DFT results

lead zirconate (PbZrO3) (space group Pbam), Co_i center by DFT (r2SCAN) → Bader charge of the Co atom (defect charge +5) 1.36 e, Bader charge of the Co atom (defect charge +3) 1.29 e, Bader charge of the Co atom (defect charge +2) 1.00 e, Bader charge of the Co atom (defect charge +1) 0.69 e, Bader charge of the Co atom (defect charge 0) 0.42 e, Bader charge of the Co atom (defect charge -1) 0.08 e